First-principles data

## indium(III) phosphide (F4̄3m), ordered substitutional alloy with C occupying 1/8 of the In sites, neutral In7CP8 cell of symmetry R3m, in tension along [111], other stresses relaxed
DFT (r2SCAN) results
remark: the cell distorts with no load, and only one orientation of that was followed
distance between the In-P neighbours that the load stretches most (at 0% tensile strain): 2.541 Å
distance between the In-P neighbours that the load stretches most (at 1% tensile strain): 2.555 Å
distance between the In-P neighbours that the load stretches most (at 2.5% tensile strain): 2.579 Å
distance between the In-P neighbours that the load stretches most (at 5% tensile strain): 2.623 Å
distance between the In-P neighbours that the load stretches most (at 7.5% tensile strain): 2.674 Å
distance between the In-P neighbours that the load stretches most (at 10% tensile strain): 2.736 Å